Simulation summary

r²SCAN run on CuAu-ordered copper indium sulfide (space group P-4m2, tetragonal) finished: calculated E_gap = 0.35 eV [measured: CuInS2 (chalcopyrite): band gap 1.5 eV (direct, rounded value)]
HSE run on In3Al4P4As3 (space group R3m, rhombohedral), at a pressure of 1.5 GPa finished: average volume per atom = 23.2 Å³ per atom